| formula | space group | case | method | calculated direct gap E$_g$,dir [eV] |
|---|---|---|---|---|
| ordered SnS$_{0.2}$Se$_{0.8}$(110) slab | #139 | 11.8 Å slab | HISS | 1.242 |